| formula | symmetry | theory | result |
|---|---|---|---|
| Y2ScRhGa3Sn2 | Amm2, No. 38 | r2SCAN | electrons per atom (filled shells, Sn 5p) 3.0; band centre from the Fermi level (filled shells, Sn 5p) -3.01 eV |
| La10Si8N3 | P-62m | r2SCAN | plasma frequency 1.58 eV; rms Fermi velocity 2.79 ×10⁵ m/s; resistivity times mean free path 57.8 ×10⁻¹⁶ Ω m²; lowest plasma frequency 1.37 eV; highest plasma frequency 1.93 eV; resistivity times mean free path along best axis 40.1 ×10⁻¹⁶ Ω m² |
| CsAu3Ga2 | Pnma, No. 62 | r2SCAN | interband ε2 (0.5 eV) 64; interband ε2 (0.75 eV) 49; interband ε2 (1 eV) 31; interband ε2 (1.25 eV) 28; interband ε2 (1.5 eV) 21; interband ε2 (2 eV) 17 |
| Cs3H2Br | P-3m1, No. 164 | r²SCAN+rVV10 | energy above hull 32 meV/atom; cohesive energy 2.27 eV/atom; density 3.67 g/cm³ |
| Cs2CaCl3F | Immm | r²SCAN+rVV10 | electron mass (along a) 0.40 m_e; electron mass (along b) 0.44 m_e; electron mass (along c) 0.49 m_e |
| Ca4Pd5As5 | Cmcm, No. 63 | r2SCAN | mean Bader charge (Ca) 1.46 e; mean Bader charge (Pd) -0.52 e; mean Bader charge (As) -0.64 e |
| Tm3Os | Pnma, No. 62 | r2SCAN | mean Bader charge (Tm) 1.01 e; mean Bader charge (Os) -3.02 e |
| Ca5Au2Zn | I4/mcm, No. 140 | r2SCAN | mean Bader basin volume (Ca) 17.6 Å³; mean Bader basin volume (Au) 41.4 Å³; mean Bader basin volume (Zn) 57.2 Å³ |
| Cs5Au4I | P4/mmm, No. 123 | r2SCAN | mean Bader charge (Cs) 0.78 e; mean Bader charge (Au) -0.78 e; mean Bader charge (I) -0.80 e |
| Sr2Au3Al4Si | P-4m2, No. 115 | r2SCAN | nearest neighbours (Au–Al) 2.56 Å; nearest neighbours (Al–Si) 2.62 Å; nearest neighbours (Sr–Al) 3.37 Å |
| Ca2Zn2P3 | C2/m, No. 12 | GW (G0W0@r²SCAN) | calculated band gap 1.20 eV |
| TiTaZn4 | Pmmm, No. 47 | r2SCAN | calculated band gap 0.00 eV |
| Ba2MnCl6 | P21/c | HSE06 | calculated least direct gap 5.18 eV |
| Sr2Ru2GeSi | P4mm, No. 99 | HSE06 | calculated band gap 0.00 eV |
| Ca2MgAl2Si3O12 | P-1, No. 2 | r2SCAN | bulk over shear modulus 1.64; longitudinal sound speed 8.43 km/s; transverse sound speed 4.89 km/s; mean sound speed 5.42 km/s; Debye temperature 732 K; minimum lattice thermal conductivity 2.1 W/(m K) |
| Ti2FeIr2CuIn2 | P-4m2, No. 115 | r2SCAN | sizes of spin moments (with spin-orbit coupling, Fe) 2.61 μB |
| Tl2SI6 | Fm-3m, No. 225 | r²SCAN+rVV10 | mean electron effective mass 0.18 electron masses |
| Sr2CaAu6 | P6/mmm, No. 191 | r2SCAN | interband ε2 (0.5 eV) 32; interband ε2 (0.75 eV) 6.7; interband ε2 (1 eV) 3.0; interband ε2 (1.25 eV) 2.9; interband ε2 (1.5 eV) 10; interband ε2 (2 eV) 11 |
| SrCu5Au7 | Imm2, No. 44 | r2SCAN | absorption of a small sphere in water (400 to 700 nm) 25 μm²/μm³; absorption of a small sphere in water (700 to 1350 nm) 3.1 μm²/μm³ |
| EuNiAtO6 | P312, No. 149 | r²SCAN+U shifted to the HSE06 gap | calculated onset above band gap 0.18 eV; onset of direct absorption at 10 per μm 2.09 eV; direct absorption at 589 nm 12 per μm; efficiency of an ideal solar cell 0.5 μm thick by direct absorption 19.0 % |
| perovskite GdInO3 | - | r2SCAN | electrons per atom (filled shells, In 5p) 0.7; band centre from the valence band top (filled shells, In 5p) -2.84 eV; electrons per atom (filled shells, O 2p) 4.9; band centre from the valence band top (filled shells, O 2p) -1.69 eV |
| CsRbHfCl6 | P-31c, No. 163 | r²SCAN+rVV10 shifted to the HSE06 gap | refractive index at long wavelengths 1.65; electronic permittivity 2.71; refractive index at 589 nm 1.67; birefringence at long wavelengths 0.012; birefringence at 589 nm 0.012; Abbe number 35 |
| CsAgO2 | Cmcm, No. 63 | r2SCAN | mean Bader basin volume (Cs) 36.6 Å³; mean Bader basin volume (Ag) 19.4 Å³; mean Bader basin volume (O) 16.6 Å³ |
| Ta3VRu2 | P4/mmm | r2SCAN | interband ε2 (3 eV) 22; interband ε2 (5 eV) 15 |
| In6Bi | R-3, No. 148 | r2SCAN | states at Fermi level with spin-orbit coupling 0.49 per eV per atom |
| Ba3Mg4Pd4 | Immm | r2SCAN | volume 25.4 Å³ per atom |
| Na2Au3Si2 | C2/m, No. 12 | r2SCAN | absorption of a small sphere in water (400 to 700 nm) 18 μm²/μm³; absorption of a small sphere in water (700 to 1350 nm) 6.6 μm²/μm³ |
| SrAu5In | I-4m2 | r2SCAN | bulk modulus 98 GPa |
| HfRh5In4 | P4/mmm, No. 123 | r2SCAN | electrons per atom (filled shells, Hf 5d) 2.8; band centre from the Fermi level (filled shells, Hf 5d) -3.45 eV; electrons per atom (filled shells, Rh 4d) 8.5; band centre from the Fermi level (filled shells, Rh 4d) -2.74 eV; electrons per atom (filled shells, In 5s) 1.0; band centre from the Fermi level (filled shells, In 5s) -7.02 eV |
| La4GeBiS2 | P2/m | r²SCAN+rVV10 | permittivity at 633 nm (ε1) 6.2; permittivity at 633 nm (ε2) 6.7 |
| Sc2PdAl | P4/mmm, No. 123 | r2SCAN | plasma frequency 3.95 eV; rms Fermi velocity 5.26 ×10⁵ m/s; resistivity times mean free path 17.3 ×10⁻¹⁶ Ω m²; lowest plasma frequency 3.55 eV; highest plasma frequency 4.64 eV; resistivity times mean free path along best axis 12.7 ×10⁻¹⁶ Ω m² |
| UH2Br2 | C2/m | HSE06 | calculated band gap 2.61 eV |